First-principles data

InGaZnO4:Sr (R3m, 25% substitution on the Zn site, [Sr] = 3.1×10²¹ cm⁻³), crystal with Ga and Zn in separate layers, periodic array of neutral dopants, at the undoped r2SCAN lattice, no spin-orbit coupling
functional: LAK on r2SCAN geometries
remark: not checked against measurements
calculated band gap of the undoped host: 1.981 eV
calculated gap between the doped cell's filled and empty bands (at the sampled k-points): 2.385 eV

Si3Ge in the P-4m2 structure with 4.17% Sb occupancy of the Si sublattice (1.5×10²¹ cm⁻³), ordered alloy, periodic array of neutral dopants, site beside 2 Si and 2 Ge, at the undoped r2SCAN lattice, site symmetry mm2, no spin-orbit coupling
functional: LAK on r2SCAN geometries
remark: not checked against measurements
calculated band gap of the undoped host: 0.929 eV